First-principles data

Zr<sub>3</sub>V<sub>3</sub>C [#227]; r²SCAN-L (remark: doubtful: it includes the strain energy of another functional's geometry); formation enthalpy: -0.24 eV atom⁻¹
CaAg2S2 [P-3m1]; LDA; theoretical E<sub>g</sub>: 0.71 eV
UBN [Cmcm], (100) surface, 7.1 Å film; HSE06; DOS near E<sub>F</sub> (about ±0.2 eV): 0.419 states/eV per atom
La4Pd2Sn5 [C2/m], (110) surface, 8.6 Å film; r2SCAN; work function φ: 3.82 eV
Pd<sub>3</sub>CuAu<sub>4</sub> [#65]; PET-OMAD-S (machine-learned potential); bulk modulus B: 172 GPa
KAuO<sub>2</sub> [#63], (100) slab, 8.7 Å film; HSE06; average distance from each atom to its closest neighbor: 2.146 Å; slab thickness between the outermost nuclei: 6.526 Å; shortest interatomic distance: 1.986 Å
LaSF [P4/nmm], P substituting for S, 1 in 8; PBEsol (remark: doubtful); theoretical largest E<sub>g</sub> near the Fermi energy: 0.616 eV [experiment: undoped LaSF (tetragonal, PbFCl type, P4/nmm): optical gap 3.0 eV (diffuse reflectance)]
Mg<sub>6</sub>InBi<sub>5</sub> [#2], (010) slab, 19.6 Å film; PBEsol; DOS near E<sub>F</sub> (about ±0.2 eV): 0.324 states/eV per atom
Ba2IrCuS4O2 [C2/m]; MACE-MPA-0 (machine-learned potential); atomic volume: 20.5 Å³/atom
NiAuSnSb [#156], (11-20) slab, 10.3 Å film; PBEsol; surface energy per unit area: 0.93 J m⁻²
LaVO<sub>4</sub> [#88], (001) slab, 11.9 Å film; r²SCAN+D3(BJ)-ATM; EA: 3.71 eV
TiVAl<sub>2</sub> [#123], (110) slab, 9.6 Å film; HSEsol (remark: doubtful: it includes the strain energy of another functional's geometry); surface energy per unit area: 2.02 J m⁻²